Simulation summary

amorphous In-Ga-Zn oxide (In:Ga:Zn = 1:2:1), O atom (neighbours Ga at 1.81 Å (which has 4 O), In at 2.10 Å (5 O), In at 2.19 Å (6 O); 2.87 Å from the defect) at an O vacancy (charge +2; the missing O was bonded to 1 In, 1 Ga and 1 Zn; nearest metals Zn at 2.1 Å, Ga at 2.7 Å, In at 2.9 Å, Zn at 3.4 Å and Ga at 3.5 Å); HSE06 ΔSCF on r2SCAN geometries (remark: not checked against measurements; a learned potential made the glass; includes a lasting rearrangement of the glass; without the cell's charged background, about 0.2 eV higher per unit of positive charge); O 1s core-level shift (CLS) from the mean O binding energy in the pristine film 0.09 eV
splitting of SiH3SiHSiH3* into SiH3SiH* and SiH3* on the tetragonal WSi2(112) surface with silicon as the outermost layer; optB88-vdW//rev-vdW-DF2 (remark: not checked against measurements); reaction energy with each species adsorbed separately -0.45 eV
adsorbate-free Cu (111) facet, surface Cu atom (bonded to 9 Cu, and to O of the adsorbate; 0.1 Å above the adsorbate-free surface's top heavy atom; one of 5 alike) beside reacted Ge(OMe)4 (split into C3H9GeO3 (on Cu) and CH3O (on Cu)), θ = 1.14 nm⁻²; r2SCAN on r2SCAN+rVV10 geometries (remark: other products may be lower); ground-state Bader charge of Cu 0.17 e; Bader atomic charge q(Cu) in the core-hole final state, hole charge counted 0.68 e; initial-state ΔBE(Cu 2p3/2) range across like atoms (max − min) 0.18 eV
LiTaO3 in R3c, rhombohedral, LiNbO3-type structure, in hydrostatic tension; DFT (r2SCAN); smallest lithium–oxygen separation at maximum stress between atoms that were neighbours at zero strain 2.15 Å; maximum Li–O bond length at peak stress (bonds as defined in the unstrained crystal) 2.50 Å; smallest tantalum–oxygen separation at maximum stress between atoms that were neighbours at zero strain 1.91 Å; maximum Ta–O bond length at peak stress (bonds as defined in the unstrained crystal) 2.15 Å
O vacancy near the interface of amorphous HfO2 on single-layer WS2, distance to interface 1 = 6.1 Å, in a-HfO2, Hf coordination number 3; HISS (remark: one site in one model; shallow levels aren't counted; includes a wider rearrangement of the stack; a lower structure may be missing); q (stable for all E_F in the 1L-WS2 gap) 2 e
β-Si3N4 in P63/m, interstitial P; DD-RSH-CAM (remark: a lower state may be missing; this method missed its lab check on levels); photoluminescence linewidth at 300 K for recombination of a valence-band hole with the defect in charge state -1 0.62 eV
polar orthorhombic (Pca21) Hf0.5Zr0.5O2 with Ti on 6.25% of the cation sites, clamped to the polar phase's (001) plane at -3% biaxial strain, in its own lowest orientation, one quasi-random Hf15Zr15Ti2O64 cell; DFT-LDA (remark: not checked against measurements); relative energy with respect to the ferroelectric Pca2_1 film -64.0 meV per formula unit
ZrSi2(011) surface in Cmcm, orthorhombic, outer planes as cut: Si2/Zr/Si/Si at depths of 0.0/0.5/0.7/1.1 Å, axes: 3.7 × 14.8 × 3.7 Å; optB88-vdW//rev-vdW-DF2 (remark: not checked against measurements; the surface reconstructs far from this termination); E_surf (at mid-range chemical potentials) 1.63 J m-2
inward diffusion of H at the ferromagnetic Ni(111) surface, 2.1 H atoms/nm², from its most stable site on the surface to that up to 2.15 Å deep, no tunneling; rev-vdW-DF2 + harmonic transition-state theory; lg(k/s⁻¹) at 200 °C 4.3; lg(k/s⁻¹) at 300 °C 5.9; lg(k/s⁻¹) at 400 °C 6.9
fluorinated α-Al2O3(0001), with 15.3 bridging F per nm², band of the antisymmetric Al-F stretch of F bonded to two Al (mixed with the skeletal bend at Al bonded to three F and three O; the higher in wavenumber of 2 such; one mode per cell), 1.4 nm² cell; r2SCAN+rVV10; mean bond distance of the stretching bonds 1.805 Å; Cartesian spring constant between the bonded atoms along the internuclear axis 9.2 eV/Å²; participation of the named motion in the band 67 %
W in Im-3m, cubic, exchange of a solute Ir atom with a neighboring W vacancy, 2.74 Å hop along (0.5, 0.5, 0.5) in fractional coordinates; DFT (r2SCAN) (remark: not checked against measurements); energy barrier E_b 1.32 eV
RuAl in Pm-3m, cubic, bound S–vacancy pair, with the vacancy on the Al site,; PBEsol on rescaled r2SCAN geometries (remark: not checked against measurements; the lone vacancy reconstructs, with one Ru atom moved from its own site to a site of Al); base-10 logarithm of the number of vacancies per host atom needed to bind half of the sulfur atoms at 100 °C -74.1; base-10 logarithm of the number of vacancies per host atom needed to bind half of the sulfur atoms at 400 °C -41.0; base-10 logarithm of the number of vacancies per host atom needed to bind half of the sulfur atoms at 800 °C -25.7
gas-phase protolysis Cu(Me-amd) + CH3OH → Cu(CH3O) + HMe-amd, HMe-amd: N,N'-dimethylacetamidine, Me-amd: N,N'-dimethylacetamidinate; ωB97X-D3(BJ); ΔS of reaction at 1 bar and 298 K 12.7 J/(mol K); ΔZPE of reaction 2.2 kJ mol⁻¹
electron-attachment-induced cleavage of vapor-phase GeF(NH2)2 into neutral Ge(NH2)2 and the atomic fluorine anion; CCSD(T)//ωB97X-D3(BJ) (remark: not checked against measurements); minimum energy thermochemically required for the reaction at 0 K -0.08 eV
Si-terminated tetragonal MoSi2(112) with one Mo atom 5.0 Å below the surface replaced by Hf; BEEF-vdW on rescaled rev-vdW-DF2 geometries (remark: the same calculation in rev-vdW-DF2 missed its lab check on pure metals); substitution energy of Hf for Mo relative to bulk Hf and bulk Mo 1.22 eV
Si–Os pair (neutral atoms, isolated), lowest-energy state found, classical scattering from the repulsive branch, as a function of c.m. collision energy; scalar-relativistic MP2 (remark: not checked against measurements); transport cross section at 100 eV 3.86 Å²; transport cross section at 300 eV 2.43 Å²
VSi2 in P6222, hexagonal, H substituting for Si in an off-center position; DFT (r2SCAN) (remark: not checked against measurements); ΔE_f relative to the most stable H site (V-rich limit set by E_f = 0 for a native defect) 0.53 eV; ΔE_f relative to the most stable H site (Si-rich limit set by E_f = 0 for a native defect) 2.75 eV; formation energy relative to the most stable H site, at the midpoint of the chemical potential range 1.41 eV
gas-phase ligand-exchange reaction In(CH3)3 + SiH3N(CH3)2 → In(N(CH3)2)(CH3)2 + SiH3CH3; PW6B95-D3(BJ)//ωB97X-D3(BJ) (remark: not checked against measurements); 298 K reaction enthalpy 4.2 kJ mol⁻¹
a single Mo adatom on Mo(110) with Pd in a quarter of its top layer; DFT (PBEsol) (remark: not checked against measurements; the added element's arrangement is assumed); E_a for hopping along the fast-diffusion direction 1.199 eV; exchange diffusion barrier with a surface atom 1.006 eV
free-standing (001) slab of polar orthorhombic (Pca21) HfO2 with 3 cation layers, polarization along c, 1 OH⁻ adsorbed on the positive surface and 1 H⁺ on the negative surface per 26 Å² cell; r2SCAN on r2SCAN+rVV10 geometries (remark: not checked against measurements; sensitive to the arrangement of H); difference in vacuum energy level, positively poled face minus negatively poled face -0.25 eV
TiNiSi-type ScRuSi; DFT (PBEsol) (remark: not checked against measurements); ρ₀λ product along a (constant mean free path approximation) 22.4 ×10⁻¹⁶ Ω m²; ρ₀λ product along b (constant mean free path approximation) 9.81 ×10⁻¹⁶ Ω m²; ρλ along the c axis at constant λ 13.2 ×10⁻¹⁶ Ω m²; direction-averaged ρ₀λ product (constant mean free path approximation) 13.5 ×10⁻¹⁶ Ω m²
Co in P63/mmc, Ta on Co's site at the prismatic ⟨a⟩ edge dislocation, Burgers vector 1/3⟨11-20⟩, line along [0001], glide plane (1-100), one defect per 8.2 Å of line; RPBE; nearest-neighbor distance of Ta in the bulk 2.58 Å; net charge on the tantalum atom from Löwdin population analysis, in the bulk -0.16 e; local magnetic moment of Ta in the bulk host (Hirshfeld partitioning) 0.55 μB
amorphous mixed oxide of indium, gallium and zinc in the atomic proportions 2:1:1, O atom (bonded to 2 In, 1 Ga and 1 Zn at 1.90 to 2.41 Å), undefected host, quenched structure no. 2; LAK on r2SCAN geometries (remark: such values missed their lab check; a learned potential made the glass); ¹⁷O quadrupolar coupling constant C_Q 2.98 MHz
GaAs in F-43m, cubic, positive Frank partial dislocation, Burgers vector 1/3⟨111⟩, line along ⟨110⟩, fault plane (111), core structure: 5/7 ring, with every atom fourfold, dipole array with cores 20 Å apart; DFT (r2SCAN) (remark: not checked against measurements; the cell has little or no gap, so it may not be converged); dislocation core energy per unit length (core radius r_c = b), average of the As and Ga cores 0.826 eV/Å; total energy per unit length of dislocation line, E_core + E_el + E_SF, As/Ga core average 1.063 eV/Å